With DFT (r2SCAN), we obtain for an O_3≡Si• defect near the interface of SiO₂ on the polar faces of 4H-SiC (4.6 Å into the amorphous SiO2 from interface 1, the Si face, (0001), of 4H-SiC against SiO2, total charge 0, reaction: Si-H + H2S → Si-SH + H2) (remark: one path at one site in one model; an end point may not be fully relaxed; not checked against measurements) a forward activation energy of 1.98 eV.
Calculations on the etch step (*N)2(*NH)SiH + HF(g) + HF(g) → (*N)2(*NH)SiF + HF(g) + H2(g) (HF replacing H, with a second HF as the proton's relay) on (0001) β-Si₃N₄ bearing 6.0 Si-H bonds and 6.0 NH groups per nm² (supercell cross-section 1.50 nm²) with r2SCAN+rVV10 yield a length of the newly formed Si–F bond in the product of 1.61 Å.